Computed values

1. HfSiO4 (I41/amd), P on Si's site, charge -1, atom: Si with 4 O at 1.67 to 1.71 Å and 1 P at 2.31 Å, 2.3 Å from the defect: HSE06 ΔSCF on r2SCAN geometries (remark: such values missed their lab check; the frozen core may make Si's shifts 10 to 20% too large) change in silicon 2p binding energy from its perfect-crystal value -0.59 eV
2. Si3N4/Al0.25Ga0.75N structure with polar interfaces, Si atom (bonded to 3 N at 1.71 to 1.79 Å and 1 Se at 2.27 Å; bonded to the added Se; 2.1 Å into the amorphous Si3N4 from the interface at the metal face (0001) of Al0.25Ga0.75N) at an N dangling bond (backed by two Si and one Al) with Se in place of the N (charge 0; 1.4 Å into the amorphous Si3N4 from the interface at the metal face (0001) of Al0.25Ga0.75N) in a stack: HSE06 ΔSCF (remark: atoms' shifts narrowly missed their lab check; one small model of the interface; the frozen core made Si's shifts 12% too large in test molecules) defect-induced shift in the Si 2p binding energy of the same atom -0.36 eV
3. SiO2/4H-SiC (polar faces), Si atom (bonded to 3 O at 1.60 to 1.61 Å and 1 F at 1.60 Å; bonded to the added F; 2.6 Å into the amorphous SiO2 from the interface at the Si face (0001) of 4H-SiC) at an O vacancy with added F (charge 0; spin moment 1 μB; 1.0 Å into the amorphous SiO2 from the interface at the Si face (0001) of 4H-SiC) in a stack: HSE06 ΔSCF (remark: atoms' shifts narrowly missed their lab check; one small model of the interface; the mean of any spin-split line; the frozen core made Si's shifts 12% too large in test molecules; includes this model's interface dipole) ΔBE(Si 2p) vs. the interior average of defect-free 4H-SiC 3.09 eV
4. SiO2/Si(110), Si atom (bonded to 2 H at 1.48 to 1.50 Å and 2 Si at 2.33 to 2.34 Å; bonded to the added H; 0.1 Å into the Si from the interface) at interstitial H (charge -1; 1.3 Å into the amorphous SiO2 from the interface) in a stack: r2SCAN ΔSCF on HSE06 geometries (remark: atoms' shifts narrowly missed their lab check; one small model of the interface; the frozen core made Si's shifts 12% too large in test molecules) defect-induced shift in the Si 2p binding energy of the same atom -0.47 eV
5. Si4O5N2/Si(001), Si atom (bonded to 2 O at 1.64 to 1.69 Å and 2 N at 1.69 to 1.77 Å; bonded to the added N; 1.7 Å into the amorphous Si4O5N2 from the interface) at an O vacancy with added NH (charge 0; 0.2 Å into the amorphous Si4O5N2 from the interface) in a stack: HSE06 ΔSCF (remark: atoms' shifts narrowly missed their lab check; one small model of the interface; the frozen core made Si's shifts 12% too large in test molecules) defect-induced shift in the Si 2p binding energy of the same atom -0.44 eV
6. 4H-SiC (P63mc), S on C's site next to interstitial O, 4H polytype, charge 0, on the C site with 4 Si at 1.89 Å, atom: Si with 1 O at 1.74 Å, 3 C at 1.88 to 1.94 Å and 1 S at 2.27 Å, 1.7 Å from the defect: HSE06 ΔSCF on r2SCAN geometries (remark: such values missed their lab check; the frozen core may make Si's shifts 10 to 20% too large) Si 2p XPS chemical shift vs. the equivalent site in the defect-free crystal 0.39 eV, Si 2p XPS chemical shift vs. the mean of all silicon sites in the defect-free crystal 0.41 eV
7. Si0.5Ge0.5 biaxially strained to match the underlying Si(001) substrate, Si atom (bonded to 3 Si at 2.33 to 2.34 Å and 1 Ge at 2.38 Å; 2.6 Å from the defect's centre; 0.7 Å into the Si from the interface) at interstitial H (charge -1; 0.5 Å into the Si from the interface) in a stack: HSE06 ΔSCF (remark: atoms' shifts narrowly missed their lab check; one small model of the interface; the frozen core made Si's shifts 12% too large in test molecules; includes this model's interface dipole) ΔBE(Si 2p) vs. the interior average of defect-free Si0.5Ge0.5 -0.50 eV
8. SiO2-on-GaN heterostructure with (1-100) substrate orientation, Si atom (bonded to 3 O at 1.58 to 1.71 Å and 1 N at 1.82 Å; 2.7 Å from the defect's centre; 0.9 Å into the amorphous SiO2 from the interface) at an O vacancy (charge +2; 1.4 Å into the amorphous SiO2 from the interface) in a stack: PBEsol ΔSCF on HSE06 geometries (remark: atoms' shifts narrowly missed their lab check; one small model of the interface; the frozen core made Si's shifts 12% too large in test molecules) Si 2p BE shift (reference: mean peak position inside the amorphous SiO2, defect absent) 0.37 eV, initial-state component of the Si 2p binding-energy shift, referenced to the average peak position inside the pristine a-SiO2 1.01 eV, final-state relaxation component of the silicon 2p photoemission shift from the average line inside the amorphous SiO2 before the defect is introduced -0.64 eV
9. HfO2/SiO2 on Si0.75Ge0.25(001) strained to Si, Si atom (bonded to 1 O at 1.66 Å, 2 Ge at 2.35 to 2.36 Å and 1 Si at 2.42 Å; bonded to the added O; 0.7 Å into the Si0.75Ge0.25 from the Si0.75Ge0.25/SiO2 interface at the channel's lower face) at a Si dangling bond (backed by two Ge and one Si) with added OH (charge 0; 0.3 Å into the amorphous SiO2 from the Si0.75Ge0.25/SiO2 interface at the channel's lower face) in a stack: r2SCAN ΔSCF on HSE06 geometries (remark: atoms' shifts narrowly missed their lab check; one small model of the interface; the alloy is an ordered stand-in; the frozen core made Si's shifts 12% too large in test molecules) defect-induced shift in the Si 2p binding energy of the same atom 0.79 eV
10. zinc-blende GaP (F-43m), Si on Ga's site next to Si on Ga's site, charge 0, atom: Si with 3 P at 2.25 to 2.26 Å and 1 Si at 2.54 Å, part of the defect: r2SCAN ΔSCF (remark: such values missed their lab check; one k-point can split like atoms by about 0.3 eV; the frozen core may make Si's shifts 10 to 20% too large) Si 2p core-level shift with respect to Si_Ga in the +1 charge state -1.38 eV, initial-state contribution to the Si 2p core-level shift relative to substitutional Si on the Ga site in charge state +1 -1.20 eV, final-state contribution to the Si 2p core-level shift relative to Si on the Ga site in charge state +1 -0.18 eV
11. HfO2/SiO2 on Si(001), Si atom (bonded to 1 O at 1.61 Å and 3 Si at 2.33 to 2.35 Å; bonded to the added O; 7.5 Å into the Si from the Si/SiO2 interface at the channel's upper face) at interstitial O (charge 0; 6.5 Å into the Si from the Si/SiO2 interface at the channel's upper face) in a stack: PBEsol ΔSCF on HSE06 geometries (remark: atoms' shifts narrowly missed their lab check; one small model of the interface; the frozen core made Si's shifts 12% too large in test molecules) BE(Si 2p) − mean BE(Si 2p inside defect-free Si) 0.50 eV, Si 2p binding energy shift due to initial-state effects, relative to the line averaged over the silicon interior before the defect is introduced 0.21 eV, final-state component of the Si 2p CLS (vs. defect-free Si interior average) 0.29 eV
12. Si0.5Ge0.5(001) channel strained to Si with HfO2/SiO2 as gate dielectric, Si atom (bonded to 2 Si at 2.40 to 2.44 Å and 1 Ge at 2.46 Å; 0.0 Å from the defect's centre; 0.2 Å into the Si0.5Ge0.5 from the Si0.5Ge0.5/SiO2 interface at the channel's upper face) at a Si dangling bond (backed by two Si and one Ge) (charge -1; 0.2 Å into the Si0.5Ge0.5 from the Si0.5Ge0.5/SiO2 interface at the channel's upper face) in a stack: HSE06 ΔSCF (remark: atoms' shifts narrowly missed their lab check; one small model of the interface; the alloy is an ordered stand-in; the frozen core made Si's shifts 12% too large in test molecules) defect-induced shift in the Si 2p binding energy of the same atom -1.37 eV
13. monoclinic hafnium oxide, Si-Si pair (Si_Hf–Si_Hf), charge -2, atom: Si with 4 O at 1.66 to 1.72 Å, part of the defect: PBEsol ΔSCF on r2SCAN geometries (remark: such values missed their lab check; the frozen core may make Si's shifts 10 to 20% too large) Si 2p core-level shift with respect to Si_Hf in the 0 charge state -0.68 eV
14. Al2O3 on 4H-SiC(0001), Si atom (bonded to 1 H at 1.79 Å and 4 C at 1.90 to 1.95 Å; bonded to the added H; 5.8 Å into the 4H-SiC from the interface at the Si face (0001) of 4H-SiC) at interstitial H (charge -1; 5.2 Å into the 4H-SiC from the interface at the Si face (0001) of 4H-SiC) in a stack: r2SCAN ΔSCF on HSE06 geometries (remark: atoms' shifts narrowly missed their lab check; one small model of the interface; the frozen core made Si's shifts 12% too large in test molecules) defect-induced shift in the Si 2p binding energy of the same atom -0.52 eV
15. amorphous SiO2 capped with amorphous Hf0.5Zr0.5O2, Si atom (bonded to 4 O at 1.60 to 1.65 Å; 3.4 Å from the defect's centre; 2.3 Å into the amorphous SiO2 from the interface) at interstitial H (charge +1; 2.0 Å into the amorphous SiO2 from the interface) in a stack: PBEsol ΔSCF on HSE06 geometries (remark: atoms' shifts narrowly missed their lab check; one small model of the interface; the frozen core made Si's shifts 12% too large in test molecules; not converged with the cell's size) defect-induced shift in the Si 2p binding energy of the same atom 0.22 eV, initial-state contribution to the Si 2p core-level shift relative to the same atom without the defect 0.20 eV
16. α-alumina (No. 167), Ca-Si pair (Ca_Al–Si_Al), charge -2, atom: Si with 3 O at 1.67 to 1.74 Å, part of the defect: r2SCAN ΔSCF (remark: such values missed their lab check; the frozen core may make Si's shifts 10 to 20% too large) Si 2p core-level shift with respect to Si_Al in the +1 charge state -3.90 eV, initial-state contribution to the Si 2p core-level shift relative to substitutional Si on the Al site in charge state +1 -3.83 eV, final-state contribution to the Si 2p core-level shift relative to Si on the Al site in charge state +1 -0.07 eV